Computed values

[r2SCAN+D3(BJ)] SnNaP (#186): average κL at room temperature = 3.915 W m⁻¹ K⁻¹, in-plane (⊥ c) lattice thermal conductivity at room temperature = 4.973 W m⁻¹ K⁻¹, lattice contribution to the c-axis thermal conductivity at room temperature = 1.798 W m⁻¹ K⁻¹, average κL at room temperature (isotopically pure) = 4.068 W m⁻¹ K⁻¹
[PET-OMat-S+D3(BJ) (machine-learned potential)] 1T-HfS₂: average κL at room temperature = 11.05 W m⁻¹ K⁻¹, in-plane (⊥ c) lattice thermal conductivity at room temperature = 15.03 W m⁻¹ K⁻¹, lattice contribution to the c-axis thermal conductivity at room temperature = 3.087 W m⁻¹ K⁻¹, average κL at room temperature (isotopically pure) = 11.12 W m⁻¹ K⁻¹